OH- and H-passivated Si(100)-(2×1) with one of each on every dimer and the OH groups lined up on a single side of the row, MoCl5 adsorbed on a full inhibitor layer of (dimethylamino)trimethylsilane (bound by SiMe3(NMe2) + H* → SiC3H9* + C2H7N; 3.4 per nm²), less one molecule per cell,, 1.18 nm² supercell; HSE06-D3(BJ)//r²SCAN+rVV10 (remark: not checked against measurements; an electron may have moved between the precursor and the surface; its electronic state is in doubt); adsorption energy for molecular (undissociated) adsorption, negative if favorable: -1.15 eV